## Hf$_{3}$Pd$_{4}$P$_{4}$ in #6
DFT-r2SCAN results
mean Bader charge (Hf): 1.80 e
mean Bader charge (Pd): -0.39 e
mean Bader charge (P): -0.96 e

## Ba$_{3}$B$_{2}$S$_{6}$ in #15
r2SCAN+rVV10 results
mean Bader charge (Ba): 1.51 e
mean Bader charge (B): 1.72 e
mean Bader charge (S): -1.33 e

## V$_{2}$MoB$_{2}$ in #127
DFT-r2SCAN results
mean Bader charge (V): 1.13 e
mean Bader charge (Mo): 0.07 e
mean Bader charge (B): -1.16 e

## tin ditelluride in #139
r2SCAN+rVV10 results
mean Bader charge (Sn): 0.73 e
mean Bader charge (Te): -0.36 e